r2SCAN+D3(BJ) run on Ga2AlPAs2 in P3m1 finished: computed minimum direct energy gap = 1.619 eV